Sc<sub>2</sub>CsOTe<sub>2</sub> (No. 123) / GGA-PBEsol / volume 26.6 Å³ per atom